DFT results

B8AsP in R3m was studied in MPB, on r2SCAN+rVV10 with the gap of HSE06 (remark: the shortest wavelength that was tried), where its shortest wavelength with anomalous dispersion in a waveguide equals 560 nm.

Within MPB, on r2SCAN with the gap of HSE06, lanthanum metaborate in P21 is found to have a shortest wavelength with anomalous dispersion in a waveguide of 482 nm.

CuAlSi2N4 in Pc was studied in MPB, on r2SCAN+rVV10 with the gap of HSE06, where its shortest wavelength with anomalous dispersion in a waveguide equals 556 nm.

Within MPB, on r2SCAN with the gap of HSE06, lithium indium sulfide in R-3m is found to have a shortest wavelength with anomalous dispersion in a waveguide of 656 nm.

Al2ScLuO6 in Ibca was studied in MPB, on r2SCAN with the gap of HSE06, where its shortest wavelength with anomalous dispersion in a waveguide equals 547 nm.

LiSiS in R-3m was studied in r2SCAN+D4 with the gap of HSE06, where its shortest wavelength with anomalous dispersion in a waveguide equals 1102 nm.

Within MPB, on r2SCAN with the gap of HSE06, Al3Ga2B3O12 in P21/c is found to have a shortest wavelength with anomalous dispersion in a waveguide of 500 nm.

Mg2BiSbO6 in R3 (gap: HSE06) was studied in MPB, on r2SCAN with the gap of HSE06, where its shortest wavelength with anomalous dispersion in a waveguide equals 660 nm.